HISS predicts that CdSe$_2$Te$_2$Zn$_3$(11$\bar{2}$0) (space group R3m) (4.2 Å thin film) has a calculated E$_g$ (direct) of 3.422 eV. r2SCAN predicts that Ag2SnS2Se (space group Cmc21) has a conduction-band effective mass of 0.09 m0. SG4 predicts that the (010) surface of Cs2BaI4 (space group C2/m) (10.2 Å film) has an ionization energy of 5.48 eV. r2SCAN predicts that MoO$_6$Y$_3$ (space group R$\bar{3}$) has a calculated largest eigenvalue gap in the neighborhood of the Fermi level of 1.890 eV and a calculated energy gap between occupied and unoccupied states of 1.890 eV. SCAN gives Nb incorporated on the W sublattice (Nb$_{W}$) in O$_4$VW (space group P$\bar{4}$2$_1$m) (25% Nb doping) (remark: doubtful: the cells may be in different spin or electronic states, so their differences needn't come from the stated change) a total magnetic moment per cell of 11 μ_B. WC predicts that a neutral Ca-on-Ru antisite (Ca$_{Ru}$) in BCaGe$_2$Ru$_2$ (space group P4/mmm) (vs. pure elements, 24 atoms/cell) (remark: doubtful: it includes the strain energy of another functional's geometry) has a defect formation energy of 2.41 eV. r2SCAN predicts that AgBi$_2$FO$_3$(010) (space group P2$_1$/m) (7.1 Å thin film) has a surface energy γ of 0.35 J m⁻². PBEsol gives BeTe$_2$Zn(010) (space group Cm) (10.3 Å thin film) an ionization energy of 5.22 eV. r2SCAN+rVV10 predicts that AsGeNiZr(100) (space group P4/nmm) (7.4 Å thin film) has a calculated bandgap of 0.00 eV. r2SCAN gives Pt incorporated on the Rh sublattice (Pt$_{Rh}$) in NbRhSi (space group Pnma) (sublattice concentration 1/8) a ΔE$_{sub}$ of 0.05 eV. LDA gives a sheet of CrGaSe3 (space group P21/m) (1 layer) an electron affinity of 5.00 eV. PBEsol predicts that Ni$_2$Ti (space group Fmmm) has an average volume per atom of 12.0 Å3/atom.